{"formula": "rhombohedral MgLu2HfO6", "sg": "R-3", "xc": "WC", "conduction-band effective mass [m0]": 0.44}
{"formula": "monoclinic TiPt2S6", "sg": "C2/m", "xc": "rVV10", "remark": "doubtful", "conduction-band effective mass [m0]": 0.50}